{"compound": "gaseous bis(ethylcyclopentadienyl)ruthenium (Ru(EtCp)2)", "system": "C atom (bonded to H, 2 C and Ru; the higher in binding energy of 2 such; one of 4 alike), isolated molecule", "method": "r²SCAN ΔSCF on r²SCAN+rVV10 geometries", "remark": "its lab check passed, but lacked some of these elements", "C 1s binding energy (referenced to the vacuum level, calibrated to one measured line) [eV]": 289.87, "ΔBE(C 1s) vs. gas-phase CH₄ (reference C bonded to 4 H) [eV]": -0.98, "initial-state contribution to the C 1s core-level shift relative to C bonded to 4 H in gas-phase CH₄ [eV]": 0.80, "electronic relaxation part of the carbon 1s XPS shift, referenced to C attached to 4 H in CH₄ vapour [eV]": -1.78}
{"compound": "amorphous SiO2 with 4.1 OH per nm²", "system": "band of the antisymmetric C-H stretch of CH3 bonded to O (4 modes per cell) at the reacting site after the step O-H* + Si(nPr)(OMe)3 → O-Si(nPr)(OMe)2* + MeOH, 1.5 nm² cell", "method": "rev-vdW-DF2", "remark": "not checked against measurements; one small patch, and a learned potential made the glass; the product may have lower forms", "integrated IR absorption intensity per cell, polarised along the surface normal [km/mol]": 11}
{"compound": "clean monoclinic HfO₂(-111) surface", "system": "etch step *HfF + HF(g) → *HfF-F + H (on 1 O) (HF splitting its H-F bond; once the site has reacted with 1 HF), 1.31 nm² cell", "method": "RPBE//r²SCAN+rVV10", "remark": "not checked against measurements", "E_ads of the reactant prior to reaction (more negative = stronger binding) [eV]": -0.65, "reaction energy from the separated reactants to the product [eV]": -0.73}
{"compound": "amorphous In-Ga-Zn oxide (In:Ga:Zn = 2:2:1)", "system": "O atom (bonded to 2 In and 1 Ga; 3.73 Å from the defect) at interstitial H (charge +1; as a hydroxyl; nearest metals Ga at 2.3 Å, Ga at 2.5 Å, Zn at 2.6 Å, In at 2.7 Å and Zn at 3.2 Å)", "method": "LAK on r²SCAN geometries", "remark": "such values missed their lab check; a learned potential made the glass", "¹⁷O NMR quadrupolar coupling parameter C_Q [MHz]": 3.19}
{"compound": "Cl-loss channel forming SiF⁻ in DEA to gaseous SiFCl", "method": "CCSD(T)//ωB97X-D3(BJ)", "remark": "not checked against measurements", "thermochemical threshold at 0 K [eV]": 3.79}
{"compound": "W", "space_group": "Im-3m", "system": "in shear on (110) along [1-11], other stresses relaxed", "method": "RPBE", "shear component of the Cauchy stress at an imposed shear strain of 19.2% [GPa]": 16.7, "shear component of the Cauchy stress at an imposed shear strain of 21% [GPa]": 16.3}
{"compound": "the gas-phase reaction CH3NHCH2CH2N(CH3)CH3 → CH3N(CH3)CHCH2 + CH3NH2", "method": "rev-vdW-DF2//PBE0-D3(BJ)", "remark": "the same calculation in ωB97M-V missed its lab check on main-group barriers", "Eyring activation enthalpy at 298 K (single step) [kJ mol⁻¹]": 238.3}
{"compound": "gaseous Cr(CO)5", "system": "name: pentacarbonylchromium", "method": "ωB97M-V//ωB97X-D3(BJ)", "energy of the optimised anion relative to the vertically formed anion [eV]": -0.25}
{"compound": "low-density non-crystalline InGaZnO₄ (mass density 5.53 g/cm³)", "system": "In atom (neighbours O at 2.08, 2.13, 2.13, 2.22 and 2.39 Å; nearest metal Zn at 3.13 Å; 2.81 Å from the defect) at an O vacancy holding one H (charge 0; as H on metal; the missing O was bonded to 3 In and 1 Ga; nearest metals In at 1.9 Å, Zn at 2.1 Å, In at 2.3 Å, Ga at 3.0 Å and Ga at 3.5 Å)", "method": "HSE06 on r²SCAN geometries", "remark": "not checked against measurements; a learned potential made the glass; this method's Ga and In couplings were 30 to 70% too small in two measured radicals; the isotropic part lacks core polarization; this form is never the stable one in HSE06", "isotropic hyperfine interaction with the indium-115 nucleus [MHz]": 299, "smallest-magnitude eigenvalue of the In-115 hyperfine matrix [MHz]": 292, "¹¹⁵In A-tensor principal value (middle by absolute value) [MHz]": 293, "¹¹⁵In A-tensor principal value (largest by absolute value) [MHz]": 313}
{"compound": "hydroxylated w-ZnO(0001) with a bridging OH coverage of 5.6 nm⁻²", "system": "surface Zn atom (bonded to 3 O, and to Cl of the adsorbate; 1.1 Å below the adsorbate-free surface's top heavy atom; one of 2 alike) beside the adsorbed product of the step O-H* + ZrCl4 → O-ZrCl3* + HCl, coverage 0.92 per nm²", "method": "HSE06 ΔSCF on r²SCAN+rVV10 geometries", "remark": "its lab check passed, but had no case like this; the slab has an unscreened polarization field; the slab's own field lowers the top's lines by roughly 0.2 eV against the substrate's; its calibration, in a metal, may not carry over; the product may have lower forms", "Zn 2p3/2 XPS binding energy referred to the vacuum level of the surface before adsorption and calibrated to a single measured peak [eV]": 1024.59}
{"compound": "electron-attachment-induced CO loss from gas-phase RuBr₂(CO)₄ giving RuBr₂(CO)₃⁻", "method": "r²SCAN-D4//ωB97X-D3(BJ)", "remark": "not checked against measurements", "thermochemical threshold at 0 K [eV]": -1.69}
{"compound": "zinc-blende GaAs", "space_group": "F-43m", "system": "interstitial Al, charge +3, no free-carrier scattering, 1e20 defects/cm³", "method": "r²SCAN + T-matrix and Boltzmann transport", "remark": "this method missed its lab check on dopants that give free carriers; the defect's scattering is probably a little low", "average rate of phonon scattering by defects at 0.5 THz from bond-stiffness changes alone [ns⁻¹]": 0.0076, "average rate of phonon scattering by defects at 1 THz from bond-stiffness changes alone [ns⁻¹]": 0.19, "average rate of phonon scattering by defects at 1.5 THz from bond-stiffness changes alone [ns⁻¹]": 3.2, "average rate of phonon scattering by defects at 2 THz from bond-stiffness changes alone [ns⁻¹]": 59, "average rate of phonon scattering by defects at 3 THz from bond-stiffness changes alone [ns⁻¹]": 51, "average rate of phonon scattering by defects at 4 THz from bond-stiffness changes alone [ns⁻¹]": 200}
{"compound": "Cu", "space_group": "Fm-3m", "system": "substitutional Re solute on the Cu site at a coherent (111) twin boundary", "method": "PBEsol on r²SCAN geometries", "remark": "not checked against measurements", "E_seg at the site nearest the fault plane, negative for binding [eV]": 0.061, "segregation energy at the lowest-energy site near the fault (negative = bound) [eV]": -0.018}
{"compound": "TiSi₂", "space_group": "Fddd", "system": "free-standing (001) nanofilm (thickness 0.43 nm), with a the shortest axis and c the longest, 2 atomic layers, 300 K, current along [100]", "method": "DFT (r2SCAN)", "remark": "not checked against measurements", "ballistic Landauer conductance per unit width at μ − E_F = -0.2 eV [G₀/nm]": 3.72, "ballistic Landauer conductance per unit width at μ − E_F = -0.1 eV [G₀/nm]": 4.21, "ballistic Landauer conductance per unit width at μ − E_F = +0.1 eV [G₀/nm]": 4.38, "ballistic Landauer conductance per unit width at μ − E_F = +0.2 eV [G₀/nm]": 4.13}
{"compound": "SeOF₃⁻(g) → SeOF₂(g) + F⁻(g)", "method": "ωB97M-V//ωB97X-D3(BJ)", "remark": "not checked against measurements", "dissociation energy D_0 [eV]": 2.64}
{"compound": "SiCl₂N(CH₃)₂* → SiClN(CH₃)₂* + Cl* on the Si-terminated Mo₃Si(110) surface", "method": "rev-vdW-DF2", "remark": "not checked against measurements", "reaction energy E_rxn, non-interacting separate adsorbates [eV]": 0.06}
{"compound": "interstitial H in amorphous In-Ga-Zn oxide (In:Ga:Zn = 1:3:2)", "system": "mean over O sites bonded to 2 In + 2 Zn", "method": "DFT (r2SCAN)", "remark": "a learned potential made the glass; not checked against measurements", "E − ⟨E⟩ over O sites at q = +1 [eV]": -0.32}
{"compound": "gas-phase ligand exchange Ni(EtCp)2 + AlH3 → NiH(EtCp) + AlH2(EtCp)", "method": "PBE0-D3(BJ)//ωB97X-D3(BJ)", "remark": "not checked against measurements", "enthalpy of reaction at 298 K [kJ mol⁻¹]": 72.1}
{"compound": "gas-phase reaction SiH3OCH(CH2N(CH3)2)(CH3) → SiHOCH(CH2N(CH3)2)(CH3) + H2", "method": "transition-state theory on CCSD(T)//PBE0-D3(BJ) with Lindemann falloff", "remark": "the same calculation in ωB97M-V missed its lab check on main-group rates", "log10 of the rate coefficient in s⁻¹ at 300 °C with N₂ as bath gas at 100 Pa": -10.6}
{"compound": "adsorbed Ti atom on suspended monolayer SnS with the puckered, black-phosphorus-like structure", "method": "r²SCAN+rVV10 with spin–orbit coupling", "remark": "the same atoms are lower as another defect; one charge is never the lowest in HSE06 (negative U); such values missed their lab check", "donor level (+1/0) above E_v [eV]": 1.15, "donor ionization energy (+1/0) [eV]": 0.64, "charge-state transition energy E(+1/0) on the absolute vacuum scale [eV]": -3.81}
{"compound": "GaN", "system": "F-H pair (Fᵢ–Hᵢ), charge +1, spin 1/2, about C1 symmetry, nucleus: Ga with 4 N at 1.92 to 1.95 Å, 4.38 Å from the atom with the most spin", "method": "PBEsol on HSE06 geometries", "remark": "a lower, rearranged state exists; the isotropic part lacks core polarization", "gallium-69 contact hyperfine constant [MHz]": 8.87, "dipolar hyperfine coupling T(⁶⁹Ga) (A∥ = A_iso + 2T) [MHz]": 3.11}
{"compound": "aqueous Si-Si bond oxidation reaction SiH₂F-SiH₃ + H₂O₂ (cluster model of silicon)", "system": "3 further explicit waters, etchant at 1 mol/L, multistep oxidation", "method": "DLPNO-CCSD(T)/CBS//B3LYP-D4 plus ωB97M-V/SMD solvation", "remark": "this method missed its lab check", "ΔG‡ at 25 °C (maximum rise in G from the reactants or any prior minimum) [kJ mol⁻¹]": 97.9, "common logarithm of the transition-state theory (TST) rate per bond per second in 1 molar etchant at 25 °C": -4.4}
{"compound": "HCl-covered rutile SnO₂(110) (0.8 HCl/nm², initially bare)", "system": "1.29 nm² cell", "method": "r²SCAN+rVV10", "remark": "sensitive to the slab's thickness", "n_bb,broken per simulation cell": 0.0}
{"compound": "gaseous CF3SF5", "system": "name: trifluoromethylsulfur pentafluoride", "method": "binary-encounter-Bethe (BEB) theory on Hartree-Fock orbitals with an ωB97M-V threshold", "remark": "not checked against measurements; its ionization threshold is unsure", "electron energy at the ionization cross section maximum [eV]": 130}
{"compound": "H-transfer step from adsorbed CH₃C(C)CHC(CH₃)CH₂O to the Ru(0001) surface, CH₃C(C)CHC(CH₃)CH₂O* → CH₃C(C)CHC(CH₃)CHO* + H*", "method": "optB88-vdW//rev-vdW-DF2", "remark": "not checked against measurements", "reaction energy E_rxn, non-interacting separate adsorbates [eV]": -0.27}
{"compound": "gas-phase dissociative electron attachment e⁻ + Ga(SMe)3 → Ga(SMe)2⁻ + SMe", "method": "B2GP-PLYP-D3(BJ)//ωB97X-D3(BJ)", "remark": "not checked against measurements", "thermochemical threshold at 0 K [eV]": 1.16}
{"compound": "α-Al₂O₃", "space_group": "R-3c", "system": "interstitial Rh (Rhᵢ), net spin 0 μB at charge -1 and 1 μB at charge -2", "method": "HISS", "remark": "the same atoms are lower as another defect; such values missed their lab check", "lattice relaxation energy in charge state -1, starting from the relaxed structure of charge state -2 [eV]": 1.88, "dimensionless Huang–Rhys coupling constant S for the defect relaxing in charge state -1 from its charge -2 geometry": 50, "effective phonon energy ħΩ in charge state -1, along the -1/-2 configuration coordinate [meV]": 32, "effective phonon energy ħΩ in charge state -2, along the -1/-2 configuration coordinate [meV]": 27, "emission FWHM at 0 K for hole capture in charge state -2 [eV]": 0.66}
{"compound": "HfTe₃", "space_group": "P2₁/m", "system": "r2SCAN structure, axes b < a < c", "method": "r²SCAN + Boltzmann transport with a constant relaxation time", "remark": "this method missed its lab check on Hall coefficients for a constant mean free path; without dispersion, so weakly bound layers or chains may lie too far apart; so anisotropic that a polycrystal's value can lie far from the mean; numerically unsure, as it hardly conducts in one direction", "low-field ordinary Hall constant at 295 K, averaged over field directions (positive if hole-like) [×10⁻¹⁰ m³/C]": -8.37}
{"compound": "one In atom on free-standing monolayer 1H-TaS2 with O in place of one S of the upper face", "method": "rev-vdW-DF2", "remark": "the same calculation in r2SCAN+rVV10 missed its lab check", "binding energy at the most stable site, relative to the free atom (positive = bound) [eV]": 3.26, "saddle-point energy for passing through, measured from the free-atom limit [eV]": 1.97, "lowest-energy-site energy with respect to bulk indium [eV]": -0.83, "E_f of the penetration transition state (μ_In = bulk In) [eV]": 4.39, "energy at the most stable site relative to an adatom on the pristine sheet [eV]": -0.07, "saddle-point energy for permeation through the sheet, relative to an adatom on the pristine sheet [eV]": 5.15}
{"compound": "LuOs3B2", "space_group": "P6/mmm", "system": "r2SCAN structure", "method": "DFT (r2SCAN)", "average Fermi velocity [×10⁵ m/s]": 5.15}
{"compound": "amorphous mixed oxide of indium, gallium and zinc in the atomic proportions 2:1:1", "system": "12 O atoms (those within 4 Å of the defect) at an O vacancy (charge +2; the missing O was bonded to 4 In; nearest metals In at 2.1 Å, In at 2.2 Å, In at 2.6 Å, In at 2.9 Å and In at 3.5 Å)", "method": "DFT (r2SCAN)", "remark": "not checked against measurements; a learned potential made the glass; without the cell's charged background, about 0.2 eV higher per unit of positive charge", "average defect-induced change in the initial-state O 1s binding energy of the same atoms [eV]": 0.08}
{"compound": "aqueous conversion of [LaF4(H2O)3]⁻ (distorted pentagonal bipyramidal, singlet) to [LaF4(H2O)]⁻ (trigonal bipyramidal, singlet)", "system": "balanced by liquid water", "method": "PBE0-D3(BJ)/SMD//B3LYP-D4 with no outer waters", "remark": "not checked against measurements", "ΔG°(25 °C) [kJ mol⁻¹]": -18.2}